Formula	Symmetry	System	Functional	Remark	Result
Bi4Ge3O12	I4/mmm	-	rev-vdW-DF2	-	formation energy -1.55 eV/atom
SbO₂IF₈	P2₁/c	4 GPa	PET-MAD-S 1.6+D3(BJ) (machine-learned potential)	without LO-TO splitting	highest zone-center phonon 850 cm-1
InZn₂MnN	P4/mmm	lattice parameters set to MnCo₂InN values	PBEsol	-	mean distance from the Zn site to its 2 nearest neighbours 1.913 Å
NbLi₃SeTe₃	R3m	-	PBEsol	-	elastic Debye temperature 106.2 K
Nb₂Pt₃S₈	P3̄m1	-	rVV10	-	computed band gap 1.34 eV
InRbAs	C2/m	-	PBEsol	-	lattice constant a 11.30 Å; lattice constant b 4.377 Å; lattice constant c 8.001 Å; density 4.693 g/cm³; mean distance to the nearest neighbour 2.939 Å; β of the conventional cell 100.3 °
lutetium scandium oxide (LuScO₃)	R3c	-	HSE06	-	volume 12.6 Å³/atom
AuRb₂Cs₃SbP	R3m	-	mBJ	-	electron effective mass 0.62 m_e
Fe3In2B2	Cmmm	spins ferromagnetic	PBEsol	-	magnetic moment 0.58 μB/atom
CaCu2O2	I41/amd	-	optB88-vdW	-	hole mass (harmonic mean over directions) 0.551 m_e
Li₃TeS₃F	R3m	-	HSE06	-	computed smallest direct gap 3.584 eV
alpha-Cr₂Ti	-	ε = +2.4% along [111], all other strain components zero	MGGAC	doubtful: the k-mesh, or the interpolation on it, may be too coarse	density of states within about 0.2 eV of the Fermi level 0.487 states/eV per atom
In2AsSb	P-4m2	-	r2SCAN	-	volume 31.8 Å³/atom
Zn₂MnSrBaAs₂O₂	I4mm	-	HSE06	-	largest spin moment on one atom 4.460 μB
KNCO	R3m	-	PBEsol	-	density 1.707 g/cm³; mean distance to the nearest neighbour 1.599 Å; lattice constant a 4.143 Å; lattice constant c 15.93 Å; mean distance from the K site to its 6 nearest neighbours 2.793 Å
Nb3Se4	P63/m	-	r2SCAN	-	density of states within about 0.4 eV of the Fermi level 0.427 states/eV per atom; shear modulus (Hill average) 47.01 GPa; Young's modulus (Hill average) 117.3 GPa; elastic constant C11 114.0 GPa; elastic constant C12 37.91 GPa; elastic constant C13 62.21 GPa